1. Cu4Al, (110)-oriented slab, about 12 Å thick ({210} on the underlying cubic axes), with Ni for the outermost Cu: optPBE-vdW work function φ 4.65 eV
2. Ta6Ru5Rh (space group C2/m), (110) surface, 8.1 Å film: hybrid DFT (HSE06) work function φ 4.17 eV
3. MnCoGe (space group #62), (010) facet, 3.7 Å film: DFT (LDA) work function φ 4.21 eV
4. TiFeCuAl (space group #216), (110) facet, 16.6 Å film: hybrid DFT (HSE06) work function φ 4.34 eV
5. Mg2Au3Ag4 (space group #12), (100) facet, 8.7 Å film: r2SCAN+SOC work function φ 3.99 eV
6. WCo3Al2 (space group #123), (110) facet, 3.9 Å film: hybrid DFT (HSE06) (remark: doubtful) work function φ 4.62 eV
7. Mg3ZnAl (space group #12), (110) facet, 8.3 Å film: DFT (PBEsol) work function φ 3.57 eV
8. Ti5Mo (space group P-1), (110) surface, 7.9 Å film: HSEsol work function φ 3.94 eV
9. IrPTe, (100)-oriented slab, about 10 Å thick (on the ordered crystal's own axes), with S for the outermost Te: DFT (PBEsol) work function φ 5.03 eV
10. FeCo3Pd2 (space group #164), (10-10) facet, 9.1 Å film: DFT (PBEsol) work function φ 4.82 eV
11. Nb3WMo2, (001) film, about 14 Å thick ({110} on the underlying cubic axes): hybrid DFT (HSE06) work function φ 4.67 eV
12. LaIrAl, (010) film, about 8 Å thick (on the ordered crystal's own axes), with Ga for the outermost Al: DFT (PBEsol) work function φ 3.14 eV
13. Mg6AuBi2 (space group #189), (10-10) facet, 13.2 Å film: DFT (r2SCAN) (remark: doubtful) work function φ 3.67 eV
14. CoPtNi3 (space group R3m), (11-20) surface, 7.7 Å film: HSEsol work function φ 4.45 eV
15. B2 ScPt (space group #221), (110) facet, 13.8 Å film: rev-vdW-DF2 work function φ 3.81 eV
16. CN (space group #58), (010) facet, 13.2 Å film: BLYP+D3(BJ) (remark: doubtful) work function φ 4.04 eV
17. CoMnS3 (space group P21/m), (010) surface, 8.2 Å film: hybrid DFT (HSE06) (remark: doubtful) work function φ 5.77 eV
18. U2Ru2Sn (space group #127), (100) facet, 7.5 Å film: DFT (PBEsol) work function φ 3.33 eV
19. PdNi2Sn4 (space group C2/m), (001) surface, 10.1 Å film: r2SCAN+SOC work function φ 4.37 eV
20. Hf2Ti4In3 (space group #12), (100) facet, 6.9 Å film: DFT (PBEsol) work function φ 3.88 eV
21. PdNi2P (space group #63), (001) facet, 13.0 Å film: DFT (r2SCAN) work function φ 4.10 eV
22. IrRh2Co4 (space group #12), (100) facet, 12.7 Å film: hybrid DFT (HSE06) (remark: doubtful) work function φ 4.38 eV
23. U2Ir2In (space group #127), (100) facet, 3.8 Å film: PBEsol+SOC work function φ 3.33 eV
24. Co3Cu (space group #166), (11-20) facet, 6.1 Å film: HISS (remark: doubtful: the cells may be in different spin or electronic states, so their differences needn't come from the stated change) work function φ 4.20 eV
25. Ca2Ag (space group #139), (100) facet, 5.5 Å film: hybrid DFT (HSE06) work function φ 3.16 eV
26. WCr, (001)-oriented slab, about 13 Å thick ({110} on the underlying cubic axes): DFT (r2SCAN) work function φ 4.89 eV
27. BeSiSb2 (space group I-42d), (110) surface, 12.3 Å film: DFT (PBEsol) (remark: doubtful) work function φ 4.68 eV
28. YNbN2 (space group #62), (010) facet, 4.9 Å film: DFT (PBEsol) work function φ 3.31 eV
29. CoNi3 (space group #44), (100) facet, 4.9 Å film: DFT (LDA) work function φ 4.33 eV
30. ZrTi2Fe3 (space group #123), (110) facet, 8.4 Å film: DFT (r2SCAN) (remark: doubtful) work function φ 4.35 eV
31. TiNi2Si2 (space group #129), (100) facet, 3.6 Å film: DFT (PBEsol) work function φ 4.68 eV
32. Nb2Te3 (space group C2/m), (100) surface, 12.4 Å film: DFT (PBEsol) work function φ 4.57 eV